Simulation summary

* Zn2SeTe (space group I-42d), (110) surface, 18.6 Å film: HSE mean nearest-neighbour (NN) spacing 2.499 Å, geometric slab thickness excluding atomic radii 17.22 Å, shortest interatomic distance d_min 2.391 Å
* orthorhombic TlFeBr3 (space group Pnma, no. 62), (001)-oriented surface, 15.1 Å film: HSE mean nearest-neighbour (NN) spacing 2.718 Å, geometric slab thickness excluding atomic radii 13.78 Å, shortest interatomic distance d_min 2.509 Å
* tetragonal Zr2Sn (space group P4/nmm, no. 129), (100)-oriented surface, 10.2 Å film: r²SCAN mean nearest-neighbour (NN) spacing 2.950 Å, geometric slab thickness excluding atomic radii 8.534 Å, shortest interatomic distance d_min 2.870 Å
* tetragonal strontium lanthanum gallate (space group I4mm, no. 107), (100)-oriented surface, 3.8 Å film: HSE mean nearest-neighbour (NN) spacing 2.102 Å, geometric slab thickness excluding atomic radii 2.681 Å, shortest interatomic distance d_min 1.938 Å
* Ta4CoSi (space group I422), (100) surface, 9.2 Å film: r²SCAN mean nearest-neighbour (NN) spacing 2.535 Å, geometric slab thickness excluding atomic radii 7.645 Å, shortest interatomic distance d_min 2.447 Å
* cubic SrAgBi (space group F-43m, no. 216), (110)-oriented surface, 7.5 Å film: r²SCAN mean nearest-neighbour (NN) spacing 2.972 Å, geometric slab thickness excluding atomic radii 6.307 Å, shortest interatomic distance d_min 2.754 Å
* monoclinic Ga2V2O7 (space group C2/m, no. 12), (010)-oriented surface, 12.8 Å film: r²SCAN mean nearest-neighbour (NN) spacing 1.814 Å, geometric slab thickness excluding atomic radii 11.73 Å, shortest interatomic distance d_min 1.725 Å
* tetragonal TiRu3Al2 (space group P4/mmm, no. 123), (110)-oriented surface, 8.5 Å film: r²SCAN mean nearest-neighbour (NN) spacing 2.567 Å, geometric slab thickness excluding atomic radii 6.376 Å, shortest interatomic distance d_min 2.552 Å
* tetragonal ordered Hg0.5Zn0.5O (space group I-42d, no. 122), (110)-oriented surface, 7.0 Å film: r²SCAN mean nearest-neighbour (NN) spacing 1.929 Å, geometric slab thickness excluding atomic radii 6.358 Å, shortest interatomic distance d_min 1.831 Å
* monoclinic Bi3SbS2Te4 (space group Pm, no. 6), ultrathin sheet, 1 layer: HSE06+D3 mean nearest-neighbour (NN) spacing 2.880 Å, height difference Δz between the highest and lowest atoms 7.604 Å, cell parameter a 4.211 Å, length of lattice vector b 7.268 Å
* Ba2IrPdIn4 (space group Amm2), (010) surface, 4.5 Å film: r²SCAN mean nearest-neighbour (NN) spacing 2.761 Å, geometric slab thickness excluding atomic radii 2.630 Å, shortest interatomic distance d_min 2.628 Å
* rhombohedral B5P2AsSb2 (space group R3m, no. 160), (11-20)-oriented surface, 3.4 Å film: r²SCAN mean nearest-neighbour (NN) spacing 1.950 Å, geometric slab thickness excluding atomic radii 2.505 Å, shortest interatomic distance d_min 1.830 Å
* tetragonal HfNi7As2 (space group I4/mmm, no. 139), (100)-oriented surface, 3.7 Å film: r²SCAN mean nearest-neighbour (NN) spacing 2.326 Å, geometric slab thickness excluding atomic radii 2.778 Å, shortest interatomic distance d_min 2.255 Å
* NiHfAs2, thin film exposing the (001) face, about 13 Å thick (on the ordered crystal's own axes), with Sb for the outermost As: GGA-PBEsol mean nearest-neighbour (NN) spacing 2.476 Å, height difference Δz between the highest and lowest atoms 12.41 Å, nearest-neighbour separation between a substitutional atom and the host film 2.585 Å
* tetragonal V4MoMn5 (space group P4/mmm, no. 123), (101)-oriented surface, 11.2 Å film: r²SCAN mean nearest-neighbour (NN) spacing 2.378 Å, geometric slab thickness excluding atomic radii 10.37 Å, shortest interatomic distance d_min 2.214 Å
* LaPdSn (space group Pnma), (001) surface, 4.0 Å film: r²SCAN mean nearest-neighbour (NN) spacing 2.707 Å, geometric slab thickness excluding atomic radii 2.821 Å, shortest interatomic distance d_min 2.660 Å